According to a mean-field microkinetic model on RPBE//rev-vdW-DF2 (worse than guessing on published processes), two-step thermal ALD of Rh on the Rh(111) substrate (A: Rh(Me-amd)(CO)2, B: CH3OH) (doses: 10 Pa for 2 s then 100 Pa for 10 s, with 5 s purges, Me-amd: N,N'-dimethylacetamidinate) (remark: this model missed its lab check; the model has no sink for the precursor's carbon, so any that stays limits growth; unlimited, CVD-like growth from an endless supply of gas) has a net growth per cycle of rhodium at a deposition temperature of 100 °C of 0.93 atoms/nm².